DFT results

monoclinic Nb3TaB3C (Cm) / PET-OMat-S (machine-learned potential) (remark: doubtful: the cell and its end members may not have kept one structure) / energy of mixing from TaNb3B4 and TaNb3C4 in the Cm structure: 178.1 meV/atom